{"compound": "K2NiF4-type CaNdAlO4", "space_group": "I4mm", "method": "r2SCAN meta-GGA", "volumetric mass density [g/cc]": 5.57, "energy above the convex hull of competing phases [meV atom⁻¹]": 13, "lab value": "CaNdAlO4 (K2NiF4 type, I4/mmm): density 5.52 g/cm³"}
{"compound": "antiperovskite Sc3InB", "method": "DFT (PBEsol)", "ρel-ph (T = 300 K, lowest-resistivity direction) [μΩ·cm]": 99.85, "resistivity anisotropy ρ_max/ρ_min": 1.00, "resistivity due to phonon scattering at 77 K, calculated with Ziman's formula [μΩ·cm]": 13.48, "phonon-limited (1/ρ)(dρ/dT) at T = 300 K [% per K]": 0.40, "Drude scattering time τ at 300 K [fs]": 7.2, "PBEsol plasma energy [eV]": 2.61}
{"compound": "K2SnI6", "space_group": "I4/m", "method": "r²SCAN+rVV10", "formation energy [eV per atom]": -1.0}
{"compound": "Cs2PbO3", "space_group": "Cmcm", "method": "HSE06 hybrid DFT", "net spin moment [Bohr magnetons per atom]": 0.0}